When an ordered monolayer of the phosphonic acid C18H39O3P (R-PO(OH)2 → RPO3H* + ½ H2, R = octadecyl) on adsorbate-free Rh(111) surface (grafting density 3.22 molecules/nm², 1 per simulation cell) is calculated with optB88-vdW on rev-vdW-DF2 geometries (remark: not checked against measurements), the monolayer formation energy per molecule from the uncoated substrate and the vapor (negative values favorable) is -3.51 eV.
We ran r²SCAN+rVV10 on rev-vdW-DF2 geometries on an ordered monolayer of the phosphonic acid C11H23O3P (R-PO(OH)2 → RPO3H* + ½ H2, R = undec-10-enyl) on adsorbate-free Al(111) surface (grafting density 4.84 molecules/nm², 1 per simulation cell) (remark: not checked against measurements; a thicker slab binds a little more weakly) and found that its monolayer formation energy per molecule from the uncoated substrate and the vapor (negative values favorable) is -3.31 eV.
We ran rev-vdW-DF2 on an ordered monolayer of the thiol C8H18S (R-SH → RS* + ½ H2, R = octyl) on bare Pd(111) (4.36 molecules per nm², 2 per cell) (remark: not checked against measurements; r2SCAN+rVV10's magnetism here may be an artefact) and found that its monolayer formation energy per molecule from the uncoated substrate and the vapor (negative values favorable) is -2.17 eV, its ΔE_rxn per unit area (vs uncoated surface + gas, negative if exothermic) is -9.5 eV/nm² and its bare-surface work function Φ0 is 5.56 eV.
We ran r²SCAN+rVV10 on rev-vdW-DF2 geometries on an ordered monolayer of the phosphonic acid C4H11O3P (R-PO(OH)2 → RPO3H* + H*, R = butyl, H* on a surface anion) on bare tetragonal SrTiO3(001), SrO-ended (3.3 molecules per nm², 1 per cell) (remark: not checked against measurements; protons moved, so the layer isn't quite the equation's product) and found that its monolayer formation energy per molecule from the uncoated substrate and the vapor (negative values favorable) is -3.45 eV.
When an ordered monolayer of the carboxylic acid C19H38O2 (R-COOH → RCOO* + ½ H2, R = octadecyl) on pristine ZrN(100) (grafting density 3.18 molecules/nm², 1 per simulation cell) is calculated with r²SCAN+rVV10 on rev-vdW-DF2 geometries (remark: not checked against measurements), the monolayer formation energy per molecule from the uncoated substrate and the vapor (negative values favorable) is -4.56 eV and the bare-surface work function Φ0 is 2.28 eV.
We ran r²SCAN+rVV10 on rev-vdW-DF2 geometries on an ordered monolayer of the phosphonic acid C4H11O3P (R-PO(OH)2 → RPO3* + H2, R = butyl) on adsorbate-free Pt(111) surface (grafting density 3.75 molecules/nm², 1 per simulation cell) (remark: not checked against measurements) and found that its monolayer formation energy per molecule from the uncoated substrate and the vapor (negative values favorable) is -0.28 eV and its bare-surface work function Φ0 is 5.85 eV.
We ran r²SCAN+rVV10 on rev-vdW-DF2 geometries on an ordered monolayer of the phosphonic acid C12H27O3P (R-PO(OH)2 → RPO3* + H2, R = dodecyl) on bare NiAl(110) (4.33 molecules per nm², 1 per cell) (remark: not checked against measurements) and found that its monolayer formation energy per molecule from the uncoated substrate and the vapor (negative values favorable) is -3.13 eV and its bare-surface work function Φ0 is 4.90 eV.
We ran BEEF-vdW on rev-vdW-DF2 geometries on an ordered monolayer of the carboxylic acid C9H18O2 (R-COOH → RCOO* + H*, R = octyl, H* on a surface anion) on bare GaN(10-10) (3.04 molecules per nm², 1 per cell) (remark: not checked against measurements) and found that its monolayer formation energy per molecule from the uncoated substrate and the vapor (negative values favorable) is -3.71 eV.
When an ordered monolayer of the carboxylic acid C12H24O3 (R-COOH → RCOO* + ½ H2, R = 11-hydroxyundecyl) on bare W(110) (4.72 molecules per nm², 1 per cell) is calculated with r²SCAN+rVV10 on rev-vdW-DF2 geometries (remark: not checked against measurements; a carboxylate has bent over, and binds through its carbon too), the monolayer formation energy per molecule from the uncoated substrate and the vapor (negative values favorable) is -3.31 eV.
When an ordered monolayer of the silanetriol C18H40O3Si (O-H* + R-Si(OH)3 → O-Si(OH)2R* + H2O, R = octadecyl) on hydroxyl-covered m-HfO₂(001) bearing 7.6 bridging OH/nm² (grafting density 3.79 molecules/nm², 1 per simulation cell) is calculated with BEEF-vdW on rev-vdW-DF2 geometries (remark: not checked against measurements; the silanes aren't cross-linked), the monolayer formation energy per molecule from the uncoated substrate and the vapor (negative values favorable) is -1.69 eV.
When an ordered monolayer of the phosphonic acid C11H26NO3P (R-PO(OH)2 → RPO3H* + H*, R = 11-aminoundecyl, H* on a surface anion) on pristine AlN(10-10) (grafting density 2.59 molecules/nm², 2 per simulation cell) is calculated with r²SCAN+rVV10 on rev-vdW-DF2 geometries (remark: not checked against measurements; protons moved, so the layer isn't quite the equation's product), the monolayer formation energy per molecule from the uncoated substrate and the vapor (negative values favorable) is -7.70 eV.
When an ordered monolayer of the sulfonic acid C4H10O3S (R-SO3H → RSO3* + ½ H2, R = butyl) on pristine TiN(100) (grafting density 3.74 molecules/nm², 1 per simulation cell) is calculated with r²SCAN+rVV10 on rev-vdW-DF2 geometries (remark: not checked against measurements), the monolayer formation energy per molecule from the uncoated substrate and the vapor (negative values favorable) is -3.19 eV and the bare-surface work function Φ0 is 2.79 eV.
When an ordered monolayer of the amine C8H19N (R-NH2 → RNH2*, R = octyl) on adsorbate-free Ag(111) surface (grafting density 4.63 molecules/nm², 1 per simulation cell) is calculated with BEEF-vdW on rev-vdW-DF2 geometries (remark: not checked against measurements), the monolayer formation energy per molecule from the uncoated substrate and the vapor (negative values favorable) is -0.69 eV and the bare-surface work function Φ0 is 4.64 eV.
When an ordered monolayer of the silanetriol C18H40O3Si (O-H* + R-Si(OH)3 → O-Si(OH)2R* + H2O, R = octadecyl) on hydroxylated wurtzite ZnO(0001), with 5.6 bridging OH per nm² (grafting density 3.7 molecules/nm², 2 per simulation cell) is calculated with BEEF-vdW on rev-vdW-DF2 geometries (remark: not checked against measurements; the polar slab has an unscreened field; the silanes aren't cross-linked; protons moved, so the layer isn't quite the equation's product; includes a rearrangement of the surface), the monolayer formation energy per molecule from the uncoated substrate and the vapor (negative values favorable) is -2.26 eV.
We ran r²SCAN+rVV10 on rev-vdW-DF2 geometries on an ordered monolayer of the carboxylic acid C11H5F17O2 (R-COOH → RCOO* + H*, R = 1H,1H,2H,2H-perfluorodecyl, H* on a surface anion) on pristine (1-102) face of the α polymorph of Al₂O₃ (grafting density 2.05 molecules/nm², 1 per simulation cell) (remark: not checked against measurements) and found that its monolayer formation energy per molecule from the uncoated substrate and the vapor (negative values favorable) is -4.15 eV.
When an ordered monolayer of the thiol C8H18S (R-SH → RS* + H*, R = octyl, H* on a surface anion) on bare RuO2(110) (3.4 molecules per nm², 2 per cell) is calculated with r²SCAN+rVV10 on rev-vdW-DF2 geometries (remark: not checked against measurements; r2SCAN+rVV10's magnetism here may be an artefact; without spin, though the layer may be magnetic), the monolayer formation energy per molecule from the uncoated substrate and the vapor (negative values favorable) is -2.84 eV.